Calculated properties

compound  symmetry  method  atomic volume [Å3/atom]
Zr₃S₅Te  P3m1, No. 156  DFT (LDA)  22.1